{"formula": "HgMoO4", "sg": "C2/c, #15", "xc": "a photodiode's simulation (drift-diffusion, with HSE06's gap and AMSET on r2SCAN's bands)", "photodetector bandwidth [GHz]": 2.44, "efficiency-bandwidth product [GHz]": 2.44, "saturation photocurrent density [A/cm²]": 276.5, "quantum efficiency at a wavelength of 193 nm [%]": 100}